DFT results

We ran HSE06+D3 on GaBr2 (C2/m, No. 12) and found that its computed direct band gap is 3.687 eV.
When SnAuNi (I4/mmm, No. 139) is calculated with DFT (r2SCAN), the DOS near E_F (about ±0.2 eV) is 0.641 states/eV per atom.
We ran vdW-DF3-opt2 on CsRbH2Br4 (I422) and found that its elastic stiffness constant C33 is 15.77 GPa, its elastic stiffness constant C44 is 4.48 GPa, its Poisson's ratio ν_H in the Hill approximation is 0.322, its polycrystalline longitudinal elastic wave velocity v_l is 2.396 km s⁻¹, its transverse wave speed c_T in a polycrystalline solid is 1.228 km s⁻¹ and its Θ_D (elastic) is 129.5 K.
We ran rSCAN on ZnIr2Ge (Fm-3m, No. 225) and found that its DOS near E_F (about ±0.2 eV) is 0.375 states/eV per atom and its mean Fermi velocity ⟨v_F⟩ is 3.605 10⁵ m/s.
We ran PET-OMAD-S (machine-learned potential) on TiAg2Zn (I4/mmm) and found that its average volume per atom is 16 Å³ per atom.
We ran optB88-vdW on Al3Ta2Si (Fmmm, No. 69) and found that its DOS near E_F (about ±0.2 eV) is 0.320 states/eV per atom.
We ran DFT (r2SCAN) on VTaGe4 (C2/m) (remark: without LO-TO splitting) and found that its highest-frequency Γ mode without LO–TO splitting is 252 cm^-1.
We ran DFT (PBEsol) on Al2Sc3N5 (C2/m, No. 12) (remark: without LO-TO splitting) and found that its highest-frequency Γ mode without LO–TO splitting is 678 cm^-1.
We ran r²SCAN-L on TiAg3 (P63/mmc) (-2% biaxial strain in the (0001) plane) (remark: doubtful) and found that its average volume per atom is 17 Å³ per atom.
We ran DFT (r2SCAN) on Sc2ZrAl6 (P6/mmm) and found that its a-axis lattice constant is 7.687 Å, its c lattice constant is 3.184 Å, its density ρ is 3.496 g/cc and its mean distance to the closest neighbouring atom is 2.708 Å.
We ran hybrid DFT (HSE06) on B2AsSb (R3m) (on the lattice of B2PSb) and found that its computed direct band gap is 2.201 eV.
We ran hybrid DFT (HSE06) on Au3Ta (P4/nmm, No. 129) and found that its formation energy is 0.0 eV/atom.
We ran DFT (PBEsol) on Ag2Hg4B2Se3S5 (P1) and found that its conduction-band effective mass is 0.07 m_0.
We ran PET-OMAD-S (machine-learned potential) on chalcopyrite SnCdP2 and found that its average volume per atom is 25 Å³ per atom.
When antiperovskite InLu3N (Pm-3m, No. 221) is calculated with hybrid DFT (HSE06), the computed band gap is 0.0 eV.
When Fe2Pb2OS2F2 (I4/mmm, No. 139) (at a pressure of 2 GPa) is calculated with DFT (r2SCAN) (remark: doubtful: the run may have ended in a false, metastable or unconverged electronic or spin state; without LO-TO splitting), the highest-frequency Γ mode without LO–TO splitting is 549 cm^-1.
When CSi11 (P3m1) is calculated with hybrid DFT (HSE06), the computed band gap is 0.0 eV.
We ran evGW0@r²SCAN on GaAl3Te6 (P1, No. 1) and found that its computed band gap is 1.5 eV.
When CoKTe2 (R3m, No. 160) is calculated with DFT-LDA, the G_H is 28.86 GPa, the Young's modulus (Voigt–Reuss–Hill average) is 72.50 GPa, the elastic stiffness constant C11 is 108.4 GPa, the elastic stiffness constant C12 is 35.13 GPa, the elastic stiffness constant C13 is 25.74 GPa and the elastic stiffness constant C33 is 69.08 GPa.
When Al4P3As (P-4m2, No. 115) is calculated with PBEsol on HSE06 bands+SOC, the orientation-averaged electron mobility at room temperature is 670.2 cm²/(V s), the electron mobility (⊥ c, 300 K) is 575.5 cm²/(V s), the μ_n (∥ c, T = 300 K) is 859.5 cm²/(V s), the mean μ_e in the strained plane at room temperature is 575.5 cm²/(V s) and the electron mobility μ_e normal to the strain plane at room temperature is 859.5 cm²/(V s).
When GaIn3P2Sb2 (Cm, No. 8) (at a pressure of 1 GPa) is calculated with SG4 (remark: without LO-TO splitting), the highest-frequency Γ mode without LO–TO splitting is 325 cm^-1.
We ran HISS on CoHf5 (P4/mmm, No. 123) and found that its average volume per atom is 20 Å³ per atom.
We ran DFT (r2SCAN) on Sc4TiNbIn6 (I4/mmm) and found that its density ρ is 6.634 g/cc, its mean distance to the closest neighbouring atom is 3.062 Å, its a-axis lattice constant is 4.377 Å, its c lattice constant is 26.38 Å and its mean distance between the niobium site and the 12 closest atoms is 3.051 Å.
We ran r²SCAN+rVV10 on TiTe2 (P6_3/mmc, No. 194) and found that its density ρ is 6.136 g/cc, its mean distance to the closest neighbouring atom is 2.787 Å, its a-axis lattice constant is 3.763 Å and its mean distance between the titanium site and the 6 closest atoms is 2.787 Å. When TiTe2 (P-3m1) is measured, the density is 6.28 g/cm³.
We ran PET-OMat-S (machine-learned potential) on Sr2Cu2InSi (P4mm) and found that its elastic stiffness constant C44 is 18.67 GPa, its Poisson's ratio ν_H in the Hill approximation is 0.277, its polycrystalline longitudinal elastic wave velocity v_l is 3.678 km s⁻¹, its transverse wave speed c_T in a polycrystalline solid is 2.043 km s⁻¹ and its Θ_D (elastic) is 233.6 K.
When AgZnScSe3 (Cm) is calculated with hybrid DFT (HSE06) (remark: without LO-TO splitting), the highest-frequency Γ mode without LO–TO splitting is 296 cm^-1.
We ran DFT (r2SCAN) on ZnAgAu2 (P4/mmm, No. 123) (at a pressure of 4 GPa) and found that its average volume per atom is 16 Å³ per atom.
We ran HSE12 on CaZrSb2 (R3m) and found that its computed band gap is 0.0 eV.
We ran PET-OMat-S (machine-learned potential) on YNi4Sn (Cmmm) (remark: without LO-TO splitting) and found that its highest-frequency Γ mode without LO–TO splitting is 308 cm^-1.
We ran HSEsol on Ti3N (Cmmm, No. 65) and found that its computed band gap is 0.0 eV.
When Tl2MgSrCl6 (R-3, No. 148) is calculated with hybrid DFT (HSE06), the bulk modulus K is 24 GPa.
When B3 BeTe (+0.5% axial strain in the [001] direction) is calculated with DFT (r2SCAN), the density ρ is 4.986 g/cc, the mean distance to the closest neighbouring atom is 2.454 Å, the shortest Te nearest-neighbour distance is 2.454 Å, the d_max from Te to its first coordination shell is 2.454 Å and the average strain perpendicular to the loading direction is -0.137 %. As measured, unstrained BeTe (zincblende, F-43m) has a density of 5.09 g/cm³ (calculated density).